First-principles data

B3LYP-D4/C-PCM run on the first transition state in the aqueous cleavage of the Si-O bond of Si(OH)3-OH by water, 3 further explicit waters, in pure water, associative path; at this point: Si-O forms finished: Si-O distance (bond to the leaving group) = 1.682 Å, magnitude of the imaginary frequency = 152 cm-1, Si-O distance (forming bond) = 2.264 Å, angle between the forming bond and the bond to the leaving group = 178 degrees
B3LYP-D4/C-PCM run on third transition state in the aqueous cleavage of the Si-O bond of Si(OH)3-OAl(OH)3⁻ (a cluster model of a silicate of Al) by HF with H3O⁺, 3 further explicit waters, etchant at 1 mol/L, its parts already together, associative path; at this point: H transfer finished: Si-O distance (bond to the leaving group) = 1.676 Å, magnitude of the imaginary frequency = 500 cm-1